Computed values

1. Ba4MgSb3O12 (space group Im-3m): r2SCAN total magnetic moment per atom 0.00 Bohr magnetons per atom